We ran r2SCAN ΔSCF on r2SCAN+rVV10 geometries on a C atom (in C9H17N2Zr; bonded to H, 2 C and Zr; one of 5 alike) of reacted ZrCp(NMe2)3 (split into C9H17N2Zr (on Ir) and C2H6N (on Ir)) on bare Ir(111) (coverage 0.98 per nm²) (remark: not checked against measurements; other products may be lower; a charge-transfer final state, so the main line may lie higher) and found that its core-level C 1s binding-energy shift (relative to C bonded to H, 2 C and Zr in gaseous ZrCp(NMe2)3, after adding the adsorbate-free surface's work function) is 0.40 eV and its final-state (screening) part of the C 1s shift (relative to C bonded to H, 2 C and Zr in gaseous ZrCp(NMe2)3, after adding the adsorbate-free surface's work function) is -1.67 eV. When the C_{i} defect in α-quartz SiO2 (space group P3221, no. 154) (charge -2, atom: C with 1 O at 1.45 Å and 2 Si at 1.75 Å, part of the defect) is calculated with r2SCAN ΔSCF (remark: such values missed their lab check), the ΔEB(C 1s) relative to C_Si (q = 0) is -11.58 eV, the C 1s initial-state CLS vs. C_Si (q = 0) is -10.43 eV and the final-state contribution to the C 1s core-level shift relative to C on the Si site in charge state 0 is -1.15 eV. We ran r2SCAN ΔSCF on r2SCAN+rVV10 geometries on a C atom (bonded to 3 H and C; one of 2 alike) of intact adsorbed iPrOH on clean α-Al2O3(0001) (at a coverage of 0.73/nm²) (remark: not checked against measurements) and found that its core-level C 1s binding-energy shift (relative to C bonded to 3 H and C in gaseous iPrOH) is -0.30 eV, its initial-state part of the C 1s shift (relative to C bonded to 3 H and C in gaseous iPrOH) is 0.61 eV and its final-state (screening) part of the C 1s shift (relative to C bonded to 3 H and C in gaseous iPrOH) is -0.91 eV. When a C atom (bonded to O and Ru, and to 3 Mo of the surface; one of 3 alike) of intact adsorbed tricarbonyl(2,3-dimethylbutadiene)ruthenium on clean Mo(110) surface (at a coverage of 0.89/nm²) is calculated with RPBE ΔSCF on r2SCAN+rVV10 geometries (remark: not checked against measurements; at best metastable, as a reacted form is lower), the C 1s core-level shift (CLS), vacuum-referenced by adding the adsorbate-free surface's work function, from the C with bonded neighbors O and Ru in gaseous Ru(dmbd)(CO)3 is -3.48 eV. When a C atom (bonded to H and 2 O) of intact adsorbed HCOOH on fluorinated monoclinic HfO2(-111) with a surface F density of 18.3 × 10¹⁴ cm⁻² (at a coverage of 0.76/nm²) is calculated with r2SCAN ΔSCF on r2SCAN+rVV10 geometries (remark: not checked against measurements; the surface is metastable, as it has a lower form; a bond of the surface opens; less sure, as electrons probably drifted into a level that the hole pulls down), the C 1s core-level binding energy shift ΔEB referenced to C coordinated by H and 2 O in the free HCOOH molecule is 0.78 eV and the final-state (screening) part of the C 1s shift (relative to C bonded to H and 2 O in gaseous HCOOH) is -1.62 eV. We ran PBEsol ΔSCF on r2SCAN+rVV10 geometries on a C atom (in C6H15O3Si; bonded to 3 H and C; one of 3 alike) of reacted Si(OEt)4 (split into C6H15O3Si (on Si) and C2H5O (on Si)) on pristine p(2×2)-reconstructed Si(100) with buckled dimers (at a coverage of 0.85/nm²) (remark: not checked against measurements; other products may be lower) and found that its core-level C 1s binding-energy shift (relative to C bonded to 3 H and C in gaseous Si(OEt)4) is -0.34 eV. When a C atom (in C3NiO3; bonded to O and Ni, and to Ru of the surface; one of 2 alike) of the adsorbed product of the step Ni(CO)4 → Ni(CO)3* + CO* on clean Ru(0001) surface (at a coverage of 0.99/nm²) is calculated with RPBE ΔSCF on r2SCAN+rVV10 geometries (remark: not checked against measurements; the product may have lower forms), the C 1s CLS with the bare substrate's work function added, vs. gaseous Ni(CO)4 (C site bonded to O and Ni) is -3.30 eV. We ran HSE06 ΔSCF on r2SCAN+rVV10 geometries on a C atom (bonded to H and 2 O, and to O of the surface) of intact adsorbed HCOOH on OH-terminated m-ZrO2(-111) (4.5 bridging OH nm⁻²) (at a coverage of 0.75/nm²) (remark: not checked against measurements; at best metastable, as a reacted form is lower; a bond of the surface opens) and found that its C 1s core-level binding energy shift ΔEB referenced to C coordinated by H and 2 O in the free HCOOH molecule is -2.10 eV. We ran PBEsol ΔSCF on r2SCAN+rVV10 geometries on a C atom (bonded to H and 2 C, and to Rh of the surface; one of 2 alike) of intact adsorbed pyrrole on bare Rh(111) (coverage 1.01 per nm²) (remark: not checked against measurements) and found that its core-level C 1s binding-energy shift (relative to C bonded to H and 2 C in gaseous pyrrole, after adding the adsorbate-free surface's work function) is -0.13 eV. We ran RPBE ΔSCF on r2SCAN+rVV10 geometries on a C atom (in C2H5; bonded to 3 H and C; one of 2 alike) of reacted GaEt3 (split into C2H5Ga (on Ni) and 2 × C2H5 (on Si)) on clean (010) face of orthorhombic NiSi (Pnma, shortest axis b) (at a coverage of 0.89/nm²) (remark: not checked against measurements; the thin slab distorts; the surface is metastable, as it has a lower form; other products may be lower) and found that its C 1s binding energy plus adsorbate-free surface work function, minus the 1s binding energy of C bonded to 3 H and C in gaseous triethylgallium is -1.31 eV.